Simulation summary

- Zn3V2O8 in R-3m, +2% biaxial strain in the (0001) plane: HSE06 hybrid DFT volume 11.4 Å³ per atom
- alpha-SeSn in Pnma, no. 62: GLLB-SC hole mass (harmonic mean over directions) 0.348 m_e [measured: hole mass 0.15 m_e (orthorhombic, density-of-states)]